{"compound": "MoW2Mn6Si3", "space_group": "C2/m", "method": "r²SCAN", "mean distance from W to its 8 nearest neighbours [Å]": 2.493, "mean distance from Mo to its 8 nearest neighbours [Å]": 2.492}
{"compound": "Ta2Re3W2", "space_group": "Cm", "method": "r²SCAN", "mean distance from W to its 8 nearest neighbours [Å]": 2.737, "mean distance from Re to its 8 nearest neighbours [Å]": 2.742}
{"compound": "TaNb2Mo4W4", "space_group": "C2/m", "method": "r²SCAN", "mean distance from W to its 8 nearest neighbours [Å]": 2.764, "mean distance from Mo to its 8 nearest neighbours [Å]": 2.756}